DFT results

CHGNet 0.3.0 (machine-learned potential) gives WNi4 in I4/m (-1% uniaxial strain along [100]) a lowest optical phonon frequency at Γ (imaginary shown as negative) of 110.0 cm⁻¹.